Formula; Symmetry; System; Functional; Remark; Result
ordered Zn0.5Hg0.5Te; No. 156; biaxial ε∥ = +1.5%, (11-20) plane; r²SCAN; -; "E_strain 3.439 meV/atom; mean in-plane stress (negative in compression) 1.147 GPa"
HfRuIrAl; F-43m; +1% uniaxial strain along [111]; vdW-DF2; -; "E_strain 1.124 meV/atom; σ (uniaxial, tension positive) 2.265 GPa"
Al2NP; P3m1; +1.6% biaxial strain in the (11-20) plane, other dimensions held; HSEsol; -; "E_strain 7.833 meV/atom; mean in-plane stress (negative in compression) 5.124 GPa"
titanium dioxide(B); -; +0.5% strain applied along the [010] axis; r²SCAN; -; "E_strain 0.236 meV/atom; σ (uniaxial, tension positive) 1.264 GPa"
Be3HgS3Se; No. 160; uniaxially strained by +2% along [11-20], zero transverse strain; PBEsol; -; "E_strain 2.648 meV/atom; σ (uniaxial, tension positive) 2.413 GPa"
CdLi2I4; No. 111; biaxial ε∥ = -1.2%, (001) plane; SevenNet-0 (machine-learned potential); -; "E_strain 0.266 meV/atom; mean in-plane stress (negative in compression) -0.102 GPa"
GaAg2Sr; No. 166; -1.6% strain applied along the [1-100] axis; SevenNet-0 (machine-learned potential); -; "E_strain 1.079 meV/atom; σ (uniaxial, tension positive) -0.866 GPa"
rutile-type ZrO2; P42/mnm; +1% biaxial strain in the (001) plane; rigid-ion Morse (force field); -; "E_strain 3.497 meV/atom; mean in-plane stress (negative in compression) 4.337 GPa"
wurtzite zinc telluride; No. 186; [0001]–[1-100] shear strain: +1.12%; Stillinger-Weber (force field); -; "E_strain 0.205 meV/atom; shear component of the stress tensor 0.208 GPa"
MgPb2SnS4; P2/m; -1.2% uniaxial strain along [100]; r²SCAN; -; "E_strain 0.663 meV/atom; σ (uniaxial, tension positive) -0.770 GPa"
silicon carbide; No. 65; biaxial ε∥ = -0.8%, (001) plane; SCAN+rVV10; -; "E_strain 1.801 meV/atom; mean in-plane stress (negative in compression) -2.427 GPa"
tricalcium tungstate; No. 12; -1.5% strain applied along the [100] axis; PET-MAD-S 1.6+D3(BJ) (machine-learned potential); -; "E_strain 1.791 meV/atom; σ (uniaxial, tension positive) -2.941 GPa"
K3F2Br; Immm; +3% uniaxial strain along [100]; SevenNet-0 (machine-learned potential); -; "E_strain 1.733 meV/atom; σ (uniaxial, tension positive) 0.632 GPa"
B2 CuPd; -; biaxial ε∥ = -0.5%, (111) plane; MEAM (force field); -; "E_strain 0.592 meV/atom; mean in-plane stress (negative in compression) -1.498 GPa"
tetragonal strontium titanate; -; [110]–[001] shear strain: +1.2%; rigid-ion Morse (force field); doubtful; "E_strain 0.690 meV/atom; shear component of the stress tensor 1.512 GPa"
InSbSSe2; No. 156; [11-20]–[1-100] shear strain: +1.5%; r2SCAN+D3(BJ); -; "E_strain 0.369 meV/atom; shear component of the stress tensor 0.305 GPa"
cubic diamond (carbon); -; biaxial ε∥ = -3%, (110) plane; LDA; -; "E_strain 42.70 meV/atom; mean in-plane stress (negative in compression) -43.67 GPa"
RbIn4I5; I4/m; +2.25% biaxial strain in the (001) plane; PBEsol; -; "E_strain 5.270 meV/atom; mean in-plane stress (negative in compression) 0.846 GPa"
ordered In0.5Ga0.5S; No. 160; +0.5% strain applied along the [0001] axis; r2SCAN+D3(BJ); -; "E_strain 0.058 meV/atom; σ (uniaxial, tension positive) 0.166 GPa"
In3Al3NP5; P3m1; +1% uniaxial strain along [1-100]; r²SCAN; -; "E_strain 0.712 meV/atom; σ (uniaxial, tension positive) 1.115 GPa"
HfFe4Si3; No. 123; biaxial ε∥ = -1%, (001) plane; MACE-MPA-0 (machine-learned potential); -; "E_strain 2.854 meV/atom; mean in-plane stress (negative in compression) -3.953 GPa"
ScSb2Se2S2Br; No. 12; +2% strain applied along the [010] axis; rVV10; -; "E_strain 2.279 meV/atom; σ (uniaxial, tension positive) 1.407 GPa"
Li7TaO6; R3; -1.2% biaxial strain in the (0001) plane; r²SCAN; -; "E_strain 1.607 meV/atom; mean in-plane stress (negative in compression) -2.391 GPa"
BaZnO2; P3121; -3% uniaxial strain along [1-100], other dimensions held; rigid-ion Morse (force field); -; "E_strain 5.852 meV/atom; σ (uniaxial, tension positive) -3.743 GPa"
ordered Ga0.25Al0.75P0.5Sb0.5; No. 160; [11-20]–[1-100] shear strain: +2.4%; GAM; -; "E_strain 1.526 meV/atom; shear component of the stress tensor 0.843 GPa"
Sc3AlN4; Pm-3m; +3% biaxial strain in the (001) plane; rSCAN; -; "E_strain 24.02 meV/atom; mean in-plane stress (negative in compression) 11.52 GPa"
YAgSn2S4; P2/m; +2% uniaxial strain along [001], other dimensions held; r²SCAN; -; "E_strain 3.311 meV/atom; σ (uniaxial, tension positive) 2.258 GPa"
AlB2-type yttrium disilicide; -; +1.6% strain applied along the [0001] axis; LDA; doubtful; E_strain 1.989 meV/atom
zinc-blende Si0.5Ge0.5; No. 216; biaxial ε∥ = +2%, (110) plane; r²SCAN; -; "E_strain 10.02 meV/atom; mean in-plane stress (negative in compression) 3.756 GPa"
ZnBeS2; No. 160; (0001) in-plane biaxial strain of +1.6%, no out-of-plane cell relaxation; MS2; -; "E_strain 5.007 meV/atom; mean in-plane stress (negative in compression) 3.208 GPa"
tetragonal zinc diphosphide; -; -1.5% strain applied along the [001] axis; PBEsol; -; "E_strain 1.398 meV/atom; σ (uniaxial, tension positive) -1.529 GPa"
Zn3Mg3S2Se4; No. 8; +1% strain applied along the [010] axis; r²SCAN; -; "E_strain 0.479 meV/atom; σ (uniaxial, tension positive) 0.653 GPa"